Computed values

N₂H₄* → NH₂NH* + H* on Cp-precovered Rh(111) (1.3 Cp/nm²), surface cell area 1.57 nm²
functional: rev-vdW-DF2
remark: not checked against measurements
reaction energy E_rxn, non-interacting separate adsorbates: -0.46 eV